{"compound": "HoTlS₂", "space_group": "R3̄m, #166", "method": "PBEsol, with the gap widened to HSE06's", "remark": "4f levels left out", "high-frequency dielectric constant with the band gap corrected to the HSE06 value": 6.8, "static permittivity ε_s (HSE06-corrected band gap)": 26.8}
{"compound": "InGeTe₂", "space_group": "R3̄m, #166", "method": "r2SCAN+rVV10", "magnetic moment [μB per atom]": 0.00}
{"compound": "ScSiS3", "space_group": "P-31m", "method": "G0W0 from r2SCAN", "G₀W₀ valence-band complexity factor": 3.4, "hole mass m_h at the G_0W_0 level (min. over directions) [m_e]": 1.21, "hole mass m_h at the G_0W_0 level (max. over directions) [m_e]": 2.95, "assured hole complexity factor (G0W0)": 3.4, "assured m*_DOS,h (G₀W₀) [m_e]": 4.51}
{"compound": "Zn2Sb3As", "space_group": "P21/c", "system": "temperature: 600, bands: hse06, carriers: holes, doping: 19", "method": "AMSET without the carriers' screening of phonons (r2SCAN's bands fitted to HSE06's, with spin-orbit coupling)", "polar optical phonon scattering rate of holes in the pure crystal at 600 K [per ps]": 22.3, "thermoelectric power from AMSET for 10¹⁹ holes/cm³ at 600 K [μV K⁻¹]": 346}
{"compound": "RbSbS₂(001) surface", "space_group": "C2/c, #15", "method": "r2SCAN+rVV10", "ionization potential [eV]": 4.82}
{"compound": "PbBaCs₂F₆", "space_group": "P2₁/c, #14", "method": "r2SCAN+rVV10", "magnetic moment [μB per atom]": 0.00}
{"compound": "lead metaantimonate (PbSb₂O₆)", "space_group": "P3̄1m, #162", "method": "r2SCAN+rVV10", "E_f [eV per atom]": -1.60}
{"compound": "Zn₄BaSe₅", "space_group": "P4̄m2, #115", "method": "HSE06", "computed smallest direct band-gap energy E_g,dir [eV]": 2.19}
{"compound": "PtMgF₆", "space_group": "R3̄, #148", "method": "DD-r2SCANH with spin-orbit coupling", "computed band gap E_g [eV]": 7.42}
{"compound": "HgSb₂", "space_group": "P3̄m1, #164", "method": "r2SCAN+rVV10", "E_f [eV per atom]": 0.04}
{"compound": "AlB2-type yttrium diboride", "method": "r2SCAN with the coupling to phonons", "r2SCAN electronic specific heat coefficient γ, including any spin-orbit correction [mJ/(mol K²)]": 2.84}
{"compound": "MgZnO2", "space_group": "I41/amd", "method": "r2SCAN", "E_f [eV per atom]": -2.26}
{"compound": "AlZnCs₂As₂I", "space_group": "I4̄m2, #119", "method": "r2SCAN", "mean atomic volume [Å³ per atom]": 31.6}
{"compound": "realgar (As4S4)", "space_group": "P21/c", "method": "HSE06", "computed band gap E_g [eV]": 2.54, "measured": "band gap 2.5 eV (realgar)"}
{"compound": "MnCu3", "space_group": "P63/mmc", "method": "r2SCAN, at 300 K with vibrations", "mean atomic volume at T = 300 K (r²SCAN, lattice vibrations included) [Å³ per atom]": 12.54}
{"compound": "BaSnS", "space_group": "P4/nmm", "method": "r2SCAN+rVV10", "E_f [eV per atom]": -1.28}
{"compound": "Pb2SiO4", "space_group": "P21/c", "method": "B3LYP", "computed band gap E_g [eV]": 4.43}
{"compound": "V₂Ni₂MgO₈", "space_group": "Cmce, #64", "method": "r2SCAN", "mean atomic volume [Å³ per atom]": 10.7}
{"compound": "Re₂TlKO₈", "space_group": "P2₁, #4", "method": "r2SCAN", "computed band gap E_g [eV]": 3.86}
{"compound": "GeSbTe₃", "space_group": "R3̄, #148", "method": "r2SCAN+rVV10", "elastic shear modulus [GPa]": 15, "modulus of elasticity in tension [GPa]": 37}
{"compound": "ilmenite-type zinc metagermanate", "space_group": "R3̄, #148", "system": "temperature: 300, grain: 20", "method": "r2SCAN", "lattice thermal conductivity along the c axis at 300 K (BTE, r2SCAN) [W m⁻¹ K⁻¹]": 7.62}
{"compound": "Cu₄Mg₄LiGe₄", "space_group": "P4̄3m, #215", "system": "wavelength: 633, thickness: 10", "method": "PBEsol", "reflectance contrast between polarisations at 633 nm [points]": 0}
{"compound": "famatinite Cu₃SbS₄(102) surface", "space_group": "I4̄2m, #121", "method": "r2SCAN", "work function [eV]": 5.38}
{"compound": "ThBiEr₂O₄", "space_group": "P4/mmm, #123", "method": "r2SCAN", "reflectance contrast between polarisations at 633 nm [points]": 36, "a* minus b* in the CIE L*a*b* colour space": 41}
{"compound": "Zn₂CaN₂", "space_group": "P3̄m1, #164", "method": "r2SCAN with the gap of HSE06, with independent particles", "optical constant k of the film at 193 nm": 1.52, "optical constant n of the film at a wavelength of 193 nm": 2.20}
{"compound": "InZnLiAsP", "space_group": "P3m1, #156", "method": "HSE06 with spin-orbit coupling where it matters, averaged at 300 K", "average effective mass of holes with the HSE06 hybrid functional [m_e]": 0.47}
{"compound": "Ta₄CaBaNa₂O₁₂", "space_group": "Immm, #71", "method": "PBEsol", "E_f [eV per atom]": -2.85}
{"compound": "Ru₃W", "space_group": "P6₃/mmc, #194", "method": "PBEsol, at 300 K with vibrations", "V(300 K) from PBEsol including phonons [Å³ per atom]": 13.96}
{"compound": "Te₃Se", "space_group": "P3₁21, #152", "method": "r2SCAN+rVV10", "mean atomic volume [Å³ per atom]": 32.2}
{"compound": "NiPtS2", "space_group": "P42/m", "method": "r2SCAN", "r2SCAN-BTE phonon thermal conductivity at 300 K, maximised over all directions [W m⁻¹ K⁻¹]": 27.18}
{"compound": "PtLiAsO₅", "space_group": "P1̄, #2", "system": "temperature: 300, mass of: Pt, mass: 72.6", "method": "Boltzmann equation in PET-MAD, on a structure that the potential relaxed and DFT didn't, with Pt's mass set to 72.6", "direction-averaged lattice thermal conductivity κ_lat at 300 K from the phonon BTE with a machine learning potential and one element's atomic mass altered [W m⁻¹ K⁻¹]": 24.50, "phonon thermal conductivity κ_ph in the best heat-conducting direction at 300 K with the mass of one atomic species altered (Boltzmann transport, machine learning interatomic potential) [W m⁻¹ K⁻¹]": 38.77, "lowest directional κ_L at 300 K from the phonon Boltzmann transport equation using a machine-learning interatomic potential, with one element's mass modified [W m⁻¹ K⁻¹]": 3.84, "κ_L,max/κ_L,min at 300 K with the mass of one element altered (MLIP, BTE)": 10.11, "MLIP-BTE mean phonon thermal conductivity κ_ph at 300 K with no isotopic disorder and the atomic mass of one element replaced [W m⁻¹ K⁻¹]": 24.59, "average fractional linewidth Γ/ω at T = 300 K from the ML-potential phonon BTE with a fictitious mass for one atomic species [%]": 1.03}
{"compound": "Os₄BaB₄", "space_group": "P4₂/n, #86", "method": "BEEF-vdW", "magnetic moment [μB per atom]": 0.00}